BaAuZn2 (space group R3m) by HSE06 (remark: without LO-TO splitting) -> top optical phonon 172 cm-1
Ba2BiSbO6 (space group R-3), +2% biaxial strain in the (0001) plane, other dimensions held by r2SCAN -> lowest optical phonon at the zone centre (negative if imaginary) 51.00 cm⁻¹, mean electronic relative permittivity 4.973, long-wavelength refractive index (mean over directions) 2.230, birefringence (extraordinary less ordinary index) -0.051
Cu2In2Sb (space group No. 164) by r2SCAN+rVV10 -> volume 20.4 Å³/atom
CdTlF6 (space group No. 2) by LDA -> lowest optical phonon at the zone centre (negative if imaginary) 58.66 cm⁻¹